First-principles data

a-Si2N2O whose surface holds 1.7 NH2, 3.4 OH and 3.4 NH per nm², surface N atom (bonded to 2 H and Si, and to C of the adsorbate; donating an H bond to N; 0.5 Å below the adsorbate-free surface's top heavy atom) beside intact adsorbed hexafluoroacetylacetone (enol), surface coverage 0.85 nm⁻²
functional: r2SCAN+rVV10
remark: one small patch, and a learned potential made the glass; the surface is metastable, as it has a lower form; at best metastable, as a reacted form is lower
shortest bond length N-H: 1.03 Å
longest bond length N-H: 1.04 Å
bond length N-Si: 1.93 Å
bond length N-C (to the adsorbate): 1.52 Å
hydrogen-bond length from H to its acceptor (donated to N): 1.97 Å